Simulation summary

Formula  Space group  Case  Theory  Remark  Result  measured
ScSF  P4/nmm, no. 129  in the YSF lattice  r²SCAN  -  ε_s 132  -
Mg3Ge2CN6  C2/m, no. 12  -  PET-OMAD-S (machine-learned potential)  -  V/N 12 Å³ per atom  -
lanthanum palladium phosphide (LaPdP)  I4_1md, no. 109  -  LDA  -  mean density of states in a window of roughly ±0.2 eV centred on E_F 0.450 states/eV per atom  -
aluminum niobate  I-4m2, no. 119  (001) biaxial strain, ε = +1%  PET-OMat-S (machine-learned potential)  -  energy difference ΔE with respect to the unstrained lattice 2.301 meV atom⁻¹; mean in-plane normal stress in the tension-positive convention 3.067 GPa  -
SnGeSe4  C2/m, no. 12  (100) biaxial strain, ε = +0.75%  LDA  -  V/N 23 Å³ per atom  -
Nb3V2Cr  Cmmm  +2.4% biaxial strain in the (001) plane  rMS-RPBEl  doubtful: it relaxed to a cell whose proportions differ from the given one's by over 8%  V/N 16 Å³ per atom  -
K2Li2SSe  P4mm, no. 99  -  PBEsol  -  lowest zone-center optical phonon frequency (negative if imaginary) 99.74 cm⁻¹; average ε_∞ 3.932; long-wavelength index of refraction (isotropic average) 1.983; extraordinary minus ordinary refractive index -0.043  -
Ta-V-Mo-Ru compound TaVMoRu  P4mm, no. 99  -  PBEsol  -  lowest zone-center optical phonon frequency (negative if imaginary) 126.6 cm⁻¹  -
calcium lanthanum titanium oxide (CaLaTi2O6)  R32, no. 155  -  MS-PBEl  -  V/N 12 Å³ per atom  -
blue gold (AuIn2)  -  ε = +1.6% along [111], all other strain components zero  HISS  -  theoretical band-gap energy 0.0 eV  unstrained AuIn2 (Fm-3m): band gap = 0 eV (a metal, no gap)
Mg2CaBN3  P63/mmc  -  r²SCAN  without LO-TO splitting  highest optical phonon frequency at Γ 1790 cm⁻¹  -
Si5C  Cm, no. 8  -  r²SCAN  -  mean density of states in a window of roughly ±0.4 eV centred on E_F 0.087 states/eV per atom  -